- CuHg$_{2}$InSe$_{4}$ (I-42m, #121), share: 30: HSE06 with 30% exact exchange HSE06 band gap with 30% exact exchange 0.43 eV